[r2SCAN] PdPt2Ag4 [R-3m]: ΔE_f = 0.01 eV per atom
[r2SCAN] Zr4InN [P2/m, monoclinic]: ΔE_f = -0.80 eV per atom
[r2SCAN+U] CaFeV(P2O7)2 [P1, triclinic]: ΔE_f = -2.55 eV per atom
[r2SCAN+rVV10] Cs5Sb8 [P21/c, monoclinic]: ΔE_f = -0.50 eV per atom
[r2SCAN] DyTm5N6 [C2/m, monoclinic]: ΔE_f = -2.11 eV per atom
[r2SCAN] Cu6AuGe [P-6m2]: ΔE_f = -0.01 eV per atom
[r2SCAN] TbNi4Si [Cmmm]: ΔE_f = -0.60 eV per atom
[r2SCAN] LaHfIr2Al [I-4m2, tetragonal]: ΔE_f = -0.94 eV per atom
[r2SCAN] BaLa4Ti4O15 [P-3c1]: ΔE_f = -3.59 eV per atom
[r2SCAN] ScFeGe3 [Pbcm, orthorhombic]: ΔE_f = -0.27 eV per atom
[r2SCAN] Ti9Ta4Al11 [Cmmm, orthorhombic]: ΔE_f = -0.34 eV per atom
[r2SCAN] K2TlScF6 [R-3, rhombohedral]: ΔE_f = -3.31 eV per atom
[r2SCAN] SrZnGa2Ge [Imm2, orthorhombic]: ΔE_f = -0.43 eV per atom
[r2SCAN+U] MgFeF4 [P-1, triclinic]: ΔE_f = -3.12 eV per atom
[r2SCAN] Cd2PaPuO8 [Cmmm, orthorhombic]: ΔE_f = -2.42 eV per atom
[r2SCAN+rVV10] KAgThS3 [Cmcm, orthorhombic]: ΔE_f = -1.62 eV per atom
[r2SCAN] Fe13Si2 [P-1, triclinic]: ΔE_f = -0.12 eV per atom
[r2SCAN+rVV10] PbCeCu2Cl8 [P-1]: ΔE_f = -1.52 eV per atom
[r2SCAN] La2ScPt3Ga4 [P-4m2, tetragonal]: ΔE_f = -1.00 eV per atom
[r2SCAN] Sr2Pt4Si3Sb [P-4m2, tetragonal]: ΔE_f = -0.90 eV per atom
[r2SCAN] Y2Pt3Zn5 [Cmc21, orthorhombic]: ΔE_f = -0.77 eV per atom
[r2SCAN+rVV10] Np2AuSb4 [P-4m2, tetragonal]: ΔE_f = -0.65 eV per atom
[r2SCAN+rVV10] Hg3In2S6 [R3, rhombohedral]: ΔE_f = -0.44 eV per atom
[r2SCAN] Ce2PuN4 [Pbam]: ΔE_f = -1.53 eV per atom